With CHGNet 0.3.0 (machine-learned potential), we obtain for a (001) slab of GaAlS3 (space group C2/m, monoclinic) (6.9 Å thin film) a surface energy of 0.43 J m-2.

Calculations on a (010) slab of Hf2CN (space group Pmmn, orthorhombic) (6.9 Å thin film) with SevenNet-0 (machine-learned potential) yield a surface energy of 1.46 J m-2.